Computed values

With DFT (PBEsol), we obtain for the neutral ruthenium vacancy ($\mathrm{V_{Ru}}$) (site 2 of 2) in Ti$_5$Ru$_4$Zn (space group P4/mmm) (pure-element reservoirs, 40-atom supercell) a formation energy of 3.05 eV. Calculations on Rb$_5$AgO$_2$Te (space group P4/mmm) with DFT (PBEsol) yield a calculated widest gap near the Fermi level of 1.299 eV and a calculated gap between filled and empty levels of 1.299 eV. With DFT (PBEsol), we obtain for a Sr$_2$NbO$_4$(100) slab (space group I4/mmm) (t$_{film}$ = 10.0 Å) a work function of 1.85 eV. With HSE06 hybrid DFT, we obtain for La$_2$Ag$_3$Cu (space group Pmm2) a density of states within about 0.4 eV of the Fermi level of 0.605 states/eV per atom. With DFT (PBEsol), we obtain for Sc$_2$ZrO (space group Cmmm) a bulk modulus of 103 GPa. With DFT (PBEsol), we obtain for the (11-20) surface of SrCaNF (space group R3m) (9.0 Å film) an ionization potential of 2.59 eV. Calculations on a neutral Pd vacancy (site 3 of 3) in Ca6Pd5Ag (space group Cmmm) (36-atom cell) with r2SCAN meta-GGA yield a mean outward shift of the defect site's first shell of neighbours of 0.027 Å and a largest shift of a host atom of 0.051 Å. Calculations on the (111) surface of NpH2 (space group Fm-3m) (14.8 Å film) with PBEsol+SOC (remark: not the ground state) yield a work function of 3.30 eV. Calculations on a VMo$_4$Si$_3$(101) slab (space group I4/mcm) (t$_{film}$ = 8.6 Å) with HSE06 hybrid DFT yield a density of states within about 0.2 eV of the Fermi level of 0.508 states/eV per atom. With r2SCAN+SOC, we obtain for a neutral Hf vacancy (6-fold site) in Hf3Si2 (space group P4/mbm) (30-atom cell) a density of states within about 0.4 eV of the Fermi level of 0.616 states/eV per atom. Calculations on a (001) film of Cu2Al (about 11 Å thick, with Sn for the outermost Al) with LDA (VWN) yield a calculated band gap of 0.00 eV. Calculations on the (100) surface of MgCeSn2 (space group I-42m) (8.2 Å film) with DFT (PBEsol) yield a surface energy of 0.85 J/m². With vdW-DF3-opt2, we obtain for a La$_3$Ru$_2$Cu$_4$(010) slab (space group C2/m) (t$_{film}$ = 4.2 Å) a density of states within about 0.2 eV of the Fermi level of 0.758 states/eV per atom. With GAM, we obtain for Te substituting for Se (site 3 of 3) in NbMo3S2Se6 (space group P-6m2) (1 in 18) (remark: doubtful: it includes the strain energy of another functional's geometry) a substitution energy of 0.54 eV. Calculations on Sn substituting for Ga in SrZn3Ga (space group I4mm) (1 in 5) with HSE06 hybrid DFT yield a substitution energy of -0.21 eV. Calculations on BaSrSbCl (space group R3m) with HISS (remark: doubtful) yield a mean electron effective mass of 0.44 electron masses. Calculations on sulfur substituting for nitrogen ($\mathrm{S_{N}}$) in Sr$_3$NBi (space group Pm$\bar{3}$m) (1/7 substitution) with SevenNet-0 (machine-learned potential) yield a substitution energy of -2.35 eV. Calculations on bismuth substituting for selenium ($\mathrm{Bi_{Se}}$) in ordered Cd$_{0.25}$Hg$_{0.75}$Se (space group I$\bar{4}$2m) (1/16 substitution) with PET-OMat-S (machine-learned potential) yield a substitution energy of 1.49 eV. Calculations on the (001) surface of ZrNiSi2 (space group Cmcm) (9.6 Å film) with BEEF-vdW yield a work function of 4.67 eV. Calculations on HfVS$_2$Te$_2$ (space group P2/m) with PET-OMat-S (machine-learned potential) (remark: doubtful: it includes the strain energy of another functional's geometry) yield a formation energy of -0.82 eV per atom. With HSE06 hybrid DFT, we obtain for a (010) slab of Sc$_2$PtPdGa$_4$ (film thickness ~8 Å, plane indexed on the ordered lattice, In replacing the outermost Ga atoms) a calculated band gap of 0.00 eV. Calculations on a neutral Pd vacancy (10-fold site) in MgPd5Bi (space group P4/mmm) (28-atom cell, from the pure elements) with r2SCAN meta-GGA yield a formation energy of 1.10 eV. Calculations on a neutral Li interstitial in In4AlAs5 (space group Cm) (30-atom cell) with PBEsol+D3(BJ) yield a calculated gap between filled and empty levels of 0.000 eV. Calculations on platinum substituting for nickel ($\mathrm{Pt_{Ni}}$) in HfNiSi$_2$ (space group P4/nmm) (1/8 substitution) with r2SCAN meta-GGA yield a density of states within about 0.4 eV of the Fermi level of 0.560 states/eV per atom. With DD-RSH-CAM, we obtain for antimony substituting for selenium ($\mathrm{Sb_{Se}}$) (3-fold site) in PbCdSe$_2$ (space group R3m) (1/14 substitution) (remark: doubtful) a calculated widest gap near the Fermi level of 0.511 eV and a calculated gap between filled and empty levels of 0.511 eV. Calculations on the (10-10) surface of Fe6Ge2P (space group P-62m) (5.5 Å film) with MACE-MPA-0 (machine-learned potential) yield a surface energy of 1.73 J/m². With r2SCAN meta-GGA, we obtain for La2PdCu3Sn4 (space group C222) a lattice constant a of 6.418 Å, a lattice constant b of 6.431 Å and a lattice constant c of 10.57 Å. With HSE06 hybrid DFT, we obtain for a Ca$_2$AgGaN(001) slab (space group P2$_1$/m) (t$_{film}$ = 14.7 Å) (remark: doubtful: it includes the strain energy of another functional's geometry) a surface energy of 0.55 J/m². With HSE06 hybrid DFT, we obtain for a scheelite-type CaMoO$_4$(101) slab (space group I4$_1$/a) (t$_{film}$ = 4.7 Å) an ionization potential of 8.27 eV. With r2SCAN meta-GGA, we obtain for Mg$_3$CdHgSeTe$_4$ (space group Cm) a volume of 33.0 Å³ per atom. With r2SCAN+D3(BJ), we obtain for the neutral oxygen vacancy ($\mathrm{V_{O}}$) in NbOBrI$_2$ (space group C2) (pure-element reservoirs, 30-atom supercell) a formation energy of 4.94 eV. With MACE-MPA-0 (machine-learned potential), we obtain for Ga$_2$Al$_3$BSb$_2$As$_4$ (space group Cm) a volume of 23.7 Å³ per atom.